crystal & symmetry & case & method & remark & result \\
\hline
gaseous Sc(SH)⁺ & - & doublet, cation of: (sulfanyl)scandium & ωB97X-D3(BJ) & - & r(Sc-S) 2.326 angstrom \\
a-InGaZnO4 obtained at a quenching rate of 3 K ps⁻¹ & - & O atom (neighbours Ga at 1.82 Å (which has 4 O), Zn at 1.92 Å (4 O), In at 2.10 Å (4 O); 2.59 Å from the defect) at an O vacancy holding one H (charge -1; as H on metal; the missing O was bonded to 2 In, 1 Ga and 1 Zn; nearest metals In at 1.3 Å, In at 2.1 Å, Ga at 2.3 Å, Zn at 2.7 Å and Ga at 3.4 Å) & r2SCAN ΔSCF & not checked against measurements; a learned potential made the glass; metals trap two of the electrons, and in HSE06 such forms are almost never as stable as charge +1; without the cell's charged background, about 0.2 eV higher per unit of positive charge & O 1s chemical shift in binding energy, referenced to the average of all O sites in the defect-free film -0.33 eV \\
aqueous Al-O scission with OH⁻ as the etching species (Al(OH)2(H2O)-OAl(OH)2(H2O) cluster for Al2O3) & - & 3 extra explicit H2O, [etchant] = 1 M, hydrolysis pathway & LC-ωPBE-D3(BJ)/SMD//B3LYP-D4 & this method missed its lab check; includes the metal's uptake of water; the metal may hold too few waters; forms with a further bridge, which can be much lower, were left out & Gibbs free energy of the reactant complex relative to the separated reactants at 25 °C -51.6 kJ mol⁻¹; activation free energy ΔG‡ for breaking the Al-O bond at 25 °C (referenced to infinitely separated reactants) -23.1 kJ mol⁻¹; ΔG of the product complex vs. separated reactants (25 °C) -41.0 kJ mol⁻¹ \\
bare bixbyite Y2O3(111) & - & reaction YCl3* + PMe3(g) → YCl3(PMe3)* at a top Y atom (originally bonded to 5 O), 1.94 nm² cell & HSE06-D3(BJ)//r2SCAN+rVV10 & not checked against measurements; a state may be metastable & ΔE_rxn for the ligand-uptake step -1.01 eV \\
zinc-blende BP & F-43m & Hf on B's site, charge +1, Hf relaxed off the site, no free-carrier scattering, 1e20 defects/cm³ & r2SCAN + T-matrix and Boltzmann transport & this method missed its lab check on dopants that give free carriers & mean phonon-defect scattering rate at 1.5 THz (mass perturbation only) 1.4 ns⁻¹; mean phonon-defect scattering rate at 2 THz (mass perturbation only) 6.1 ns⁻¹; mean phonon-defect scattering rate at 3 THz (mass perturbation only) 130 ns⁻¹; mean phonon-defect scattering rate at 4 THz (mass perturbation only) 710 ns⁻¹; mean phonon-defect scattering rate at 6 THz (mass perturbation only) 80 ns⁻¹; mean phonon-defect scattering rate at 8 THz (mass perturbation only) 70 ns⁻¹ \\
the gas-phase addition WO2Cl2 + SiH4 → WO(SiH3)(OH)Cl2 & - & - & ωB97M-V//ωB97X-D3(BJ) & not checked against measurements & ΔH_rxn at 298 K 37.7 kJ mol⁻¹; ΔG_rxn (100 °C, 1 bar) 87.1 kJ mol⁻¹; ΔG_rxn (200 °C, 1 bar) 100.6 kJ mol⁻¹; ΔG_rxn (300 °C, 1 bar) 113.8 kJ mol⁻¹; ΔG_rxn (400 °C, 1 bar) 126.8 kJ mol⁻¹ \\
gaseous IrCl(PF3)2 & - & name: chlorobis(trifluorophosphine)iridium & ωB97M-V without VV10//ωB97X-D3(BJ) & not checked against measurements & α_iso (static, electronic) 14.6 Å³ \\
clean TiN(100) & - & Cl atom (bonded to Ti of the surface) of the adsorbed product of the step SiMe3Cl → SiMe3* + Cl*, at a coverage of 0.86/nm² & PBEsol ΔSCF on r2SCAN+rVV10 geometries & not checked against measurements; the product may have lower forms & core-level Cl 2p3/2 binding-energy shift (relative to Cl bonded to Si in gaseous SiMe3Cl, after adding the adsorbate-free surface's work function) -4.24 eV \\
the reaction Mo((CH3)3CN)2(N(CH3)2)2* → Mo((CH3)3CN)2(CH3NCH2)(N(CH3)2)* + H* on Mo(111) & - & - & optB88-vdW//rev-vdW-DF2 & the same calculation in rev-vdW-DF2 missed its lab check & activation barrier relative to the adsorbed reactant 0.18 eV; TS energy vs. gas-phase reactant -4.51 eV \\
isolated neutral Br–Ta atom pair & - & vs. Ecm, classical scattering on the repulsive part of V(r), lowest state found & scalar-relativistic Hartree-Fock & not checked against measurements & momentum-transfer cross section at 100 eV 5.04 Å²; momentum-transfer cross section at 300 eV 3.16 Å²; momentum-transfer cross section at 1000 eV 1.75 Å²; momentum-transfer cross section at 3000 eV 0.975 Å² \\
wurtzite ZnO & P63mc & vacancy on O's site, neutral, 1e20 defects/cm³, averaged over directions & HSE06 (partly with r2SCAN force constants) + T-matrix and Boltzmann transport & the same calculation in r2SCAN missed its lab check; a lower structure may have been missed; this charge state may not be the stable one & phonon thermal conductivity kph at 300 K for a Casimir length of 20 nm 9.02 W/(m K); phonon thermal conductivity kph at 300 K for a Casimir length of 100 nm 15.8 W/(m K); phonon thermal conductivity kph at 300 K for a Casimir length of 1000 nm 25.7 W/(m K) \\
elemental silicon (Si) & - & (Sb_Si–H_i) defect complex, lowest formation energy configuration for each q & DFT-HSE06 & the pair may not be bound & lowest principal value of the elastic dipole tensor for q = +2, EF = E_VBM (positive = expansive) 11.3 eV; intermediate principal value of the elastic dipole tensor (positive = expansive) for charge state +2, Fermi level at the VBM 11.5 eV; elastic dipole tensor, max. principal value (q = +2, EF at VBM, > 0 for expansion) 15.6 eV \\